Simulation summary

crystal	space group	system	method	remark	result
a-InGaZnO (In:Ga:Zn = 3:2:1)	-	Ga atom (bonded to 5 O; 2.56 Å from the defect) at an O vacancy with two H 2.1 and 4.1 Å away (charge +2; as one H on metal and a hydroxyl; the missing O was bonded to 1 In and 2 Ga; the metals nearest to the vacant site are Ga at 2.4 Å, In at 2.5 Å, Ga at 2.6 Å, In at 3.2 Å and In at 3.3 Å)	r2SCAN	such values missed their lab check; a learned potential made the glass	C_Q(⁷¹Ga) 11.6 MHz; η_Q 0.67
wurtzite AlN co-doped with Ca (8.33% of cation sites) and Ti (8.33% of cation sites)	-	(0001)-oriented film at +2% epitaxial strain, biaxial, one Al40Ca4Ti4N48 special quasirandom structure, uniform switching through the hexagonal layered (h-BN-type) phase	r²SCAN+rVV10	-	average displacement of the anions with respect to the cations 1.062 Å; effective anion charge averaged over the switching path -3.08 e
monoclinic HfO2	P21/c, #14	(La_Hf + Sn_Hf) complex, charge 0, spin 1/2, about C1 symmetry, nucleus: O with 1 Sn at 2.00 Å, 1 Hf at 2.09 Å, 1 O at 2.14 Å and 1 La at 2.41 Å, 2.14 Å from the atom with the most spin	HSE06	-	integrated p spin density inside the atomic PAW sphere 0.323 electrons
In-Ga-O in the amorphous phase (In:Ga at. ratio 1:5)	-	O atom (bonded to 3 Ga; 3.15 Å from the defect) at interstitial H (charge -1; as a hydroxyl; nearest metals Ga at 2.3 Å, Ga at 2.8 Å, Ga at 2.8 Å, Ga at 2.8 Å and Ga at 3.2 Å)	r2SCAN	such values missed their lab check; a learned potential made the glass; the structure isn't a minimum in HSE06; metals trap two of the electrons, and in HSE06 such forms are almost never as stable as charge +1; the sign means little, as η is near 1	NQCC C_Q for ¹⁷O 3.26 MHz; η_Q 0.99
short-circuited Pt(111)/wurtzite Al0.67Sc0.33N(0001)/Pt(111) capacitor	-	8-cation-plane film, zigzag-chain ordered alloy, fcc Pt electrodes strained in-plane to match the film, sharp interfaces, single domain, Mo monolayer in place of the interfacial Pt plane of the top electrode, P directed away from the top interface	r²SCAN+rVV10	the same calculation in HSE06 missed its lab check; an electrode reconstructed	E_C − E_F at the interface that the polarisation points away from 0.79 eV; conduction-band offset from the electrode Fermi level (P toward the interface) 2.28 eV; Φ_p (P pointing away from the interface) 2.62 eV; Φ_p (P pointing toward the interface) 1.14 eV
SiH3Cl(ads) → SiH3(ads) + Cl(ads) on tetragonal WSi2(112) (Si termination, Cl precoverage 8.0 nm⁻²)	-	periodic surface cell of 1.24 square nanometres	harmonic transition-state theory on optB88-vdW//rev-vdW-DF2	the same calculation in rev-vdW-DF2 missed its lab check on clean surfaces' barriers; the layer has a lower arrangement that the search missed; the surface itself rearranges; may include a further rebuilding of the surface	log₁₀ of the reaction probability per gas-surface collision at 300 °C, without blocking by the layer -20.9
non-crystalline Al2O3 with F, in reconstructed form	-	one impact of a neutral 25 eV Ar atom, normal incidence, aimed at a point 0.1 Å from the middle of the widest gap between the top atoms, trajectory passing 0.39 Å from Al 1.4 Å below the top and 1.55 Å from O 0.9 Å below the top, slab at 0 K, depth measured down from the host's highest atom, negative above it	r²SCAN molecular dynamics	one trajectory, not a mean; a learned potential made the glass	potential energy change at 241.7 fs 7.87 eV
diamond cubic Si	-	(As_Si + Sb_Si) complex, μ_tot(q = +1) = 1 μB, μ_tot(q = 0) = 0 μB	r2SCAN	it has rearranged away from the named sites; the pair isn't bound at some charges; one vibration describes it poorly; such values missed their lab check	Huang–Rhys factor S for relaxation in charge state +1 from the geometry of charge state 0 49; effective phonon energy at charge +1, +1/0 configuration coordinate 14 meV; effective phonon energy at charge 0, +1/0 configuration coordinate 11 meV
adsorbed cyclo-CH2CHCHCHCHCHCHCH on the (100) surface of rhodium	-	-	rev-vdW-DF2	this method missed its lab check	reaction energy of formation from gaseous CH4 and gaseous H2 5.76 eV
the reaction CoCp(CO)2* → Co(CO)2* + (Cp)* on Si-terminated CoSi2(111) precovered with 8.1 Cl per nm²	-	1.49 nm² cell	RPBE//rev-vdW-DF2	the surface itself rearranges; a lower path may have been missed; only an estimate, as no saddle converged; DFT didn't follow the whole path	E_TS relative to the gas-phase reactant 2.58 eV
Hf0.5Zr0.5O2/SiO2/(001) Si heterostructure	-	Si atom (bonded to 3 O at 1.66 to 1.69 Å and 1 Zr at 3.09 Å; 1.4 Å from the defect's centre; 0.2 Å into the amorphous SiO2 from the SiO2/Hf0.5Zr0.5O2 interface nearest the channel's lower face) at an O vacancy (charge 0; 0.9 Å into the amorphous Hf0.5Zr0.5O2 from the SiO2/Hf0.5Zr0.5O2 interface nearest the channel's lower face) in a stack	r²SCAN ΔSCF on HSE06 geometries	atoms' shifts narrowly missed their lab check; one small model of the interface; a final state kept from drawing electrons into an empty level; the frozen core made Si's shifts 12% too large in test molecules; includes this model's interface dipole	Si 2p CLS vs. the average BE inside defect-free Si 2.28 eV
bare Cu(100)	-	N atom (in NH2; bonded to 2 H, and to 2 Cu of the surface) of the adsorbed product of the step NH3 → NH2* + H* (NH3 dissociates at a bond to H), coverage 0.99 per nm²	RPBE ΔSCF on r²SCAN+rVV10 geometries	the product may have lower forms	BE(N 1s) relative to the Fermi edge with single-line experimental calibration 397.61 eV
extra tin atom in organosilicate glass (SiCOH) with one methyl group per three Si	-	Fermi level in the centre of the gap	PBEsol on r²SCAN geometries	not checked against measurements; the glass is a bond-switching model; a higher charge may be more stable; no lower charge was tried	preferred charge state 0.00 e
SiO2(101) (α-cristobalite, 4.9 single silanols/nm²)	-	band of the Si-O stretch of OH bonded to Si (one mode per cell) at the reacting site before the step O-HfCl(OH)2* + H2O → O-Hf(OH)3* + HCl (earlier: HfCl4 binds at O-H and loses Cl as HCl, then H2O replaces the grafted group's Cl with OH, releasing HCl (twice)), slab model with a cell area of 1.6 nm²	rev-vdW-DF2	such values missed their lab check in r2SCAN+rVV10	band position (harmonic approximation) 923 cm-1
bare (101) facet of anatase-phase TiO2	-	band of the Mo-O stretch of O bonded to Mo and two Ti (one mode per cell) at the reacting site after the step MoO2Cl2 → MoO2Cl* + Cl*, slab model with a cell area of 1.2 nm²	rev-vdW-DF2	not checked against measurements; the product may have lower forms	infrared band strength per cell for out-of-plane polarisation 56 km/mol
gaseous RuClBr	-	name: bromochlororuthenium	binary-encounter-Bethe (BEB) theory on Hartree-Fock orbitals with an ωB97M-V threshold	not checked against measurements	rate coefficient for ionization by electron impact (Maxwell–Boltzmann distribution, k_BT_e = 2 eV) 2.7e-16 m³/s